DFT results

[PBE] W₅Mo [Cmmm, No. 65], (010) surface, film thickness 9.0 Å: surface energy = 3.2 J/m2
[PBE] β-Ge₃N₄, (0001) surface, film thickness 4.7 Å: surface energy = 2.0 J/m2
[PBEsol] Cd₂Zn₂Se₃Te [Cm, No. 8], (010) surface, film thickness 10.5 Å: surface energy = 0.2 J/m2
[LAK] Al₅P₂As₂Sb [Imm2, No. 44], (010) surface, film thickness 8.1 Å (remark: doubtful: it includes the strain energy of another functional's geometry): surface energy = 0.8 J/m2
[PBE] ordered PbSe₀.₅Te₀.₅ [R-3m, No. 166], (11-20) surface, film thickness 4.5 Å: surface energy = 0.2 J/m2
[revPBE+D3(BJ)] α-quartz SiO₂, (0001) surface, film thickness 9.1 Å (remark: doubtful: it includes the strain energy of another functional's geometry): surface energy = 2.4 J/m2; vs experimental value: SiO2 (quartz, P3121): mean surface energy 0.78 J/m² (powder)
[MACE-MPA-0 (machine-learned potential)] SiC [R-3m, No. 166], (11-20) surface, film thickness 4.6 Å: surface energy = 1.7 J/m2; vs experimental value: SiC (hexagonal, P63mc): mean surface energy 3 J/m²
[PBE] CoNiSi₂ [Pmc2₁, No. 26], (010) surface, film thickness 11.7 Å: surface energy = 2.9 J/m2